DFT results

crystal & symmetry & theory & remark & result \\
\hline
ScSbGa2O6 & R3 & MACE-MPA-0 (machine-learned potential) & without LO-TO splitting & maximum zone-center phonon frequency (no LO-TO splitting) 666 cm⁻¹ \\
Ga₆Mn₅ & Immm, orthorhombic & DFT (PBEsol) & - & lowest optical phonon frequency at Γ (imaginary shown as negative) 69.92 cm⁻¹ \\